DFT results

Q: What does ωB97M-V//ωB97X-D3(BJ) give for the reaction SnH₂Br₂(g) + e⁻ → SnH₂Br⁺(g) + Br⁻(g) + e⁻ (remark: not checked against measurements)?
A: The thermochemical threshold energy at 0 K is 7.72 eV.

Q: What does optB88-vdW//rev-vdW-DF2 give for the reaction AlH(CH3)2* → Al(CH3)2* + H* on Al-terminated θ-CuAl2(001) precovered with 15.7 Al per nm² (1.46 nm² cell) (remark: this method puts whole depositions too far uphill)?
A: The reaction energy (each species adsorbed separately) is 0.19 eV.

Task: estimate the HSE result for nitrogen incorporated in place of oxygen in an amorphous oxide of In, Ga and Zn in the atomic ratio 1:1:4 (O site originally coordinated by two Ga at 1.85 and 1.85 Å and one Zn at 1.92 Å) (remark: a learned potential made the glass; not checked against measurements, and a related check on crystals missed; one site in one model).
Answer: transition level above valence band (+1/-1) 1.45 eV

Q: What does r²SCAN give for a P-on-O substitution (P(O)) in monoclinic hafnium(IV) oxide (O site with Hf coordination number 4 and average bond distance 2.20 Å, supercell moment 0 μB for charge +3, 1 μB for charge +2, metastable atomic arrangement for charge +2) (remark: it has rearranged away from the named sites; one charge is never the lowest (negative U); the host also self-traps holes; such energies were too low in their lab check)?
A: The vertical emission energy if radiative (hole capture at charge +2) is 2.56 eV.